Simulation summary

According to r²SCAN+rVV10, rearranged OH-terminated amorphous InGaZnO₄ after adsorption of 5.2 HCl/nm² (surface area of 1.16 nm² per cell) (remark: a rebuilt layer, which a real surface needn't reach; from a provisional projection; one patch of a glass that a learned potential made) has a mean ICOHP of the intact back bonds to O after the modification (surface In bonded to 1 Cl of the added atoms) of -3.49 eV.